Compound, Symmetry, System, Functional, Remark, A_iso(⁶⁹Ga) [MHz], Anisotropic part (A∥ − a_iso)/2 of the ⁶⁹Ga hyperfine interaction [MHz]
wurtzite gallium nitride, "P63mc, no. 186", "point defect Mn_Ga, charge -1, spin 5/2, about C3v symmetry, nucleus: Ga with 4 N at 1.91 to 1.97 Å, 3.18 Å from the atom with the most spin, mean of 3 alike", r²SCAN on HSE06 geometries, the isotropic part lacks core polarization; in a test radical the isotropic part was over 25% off the all-electron value, 9.42, 0.59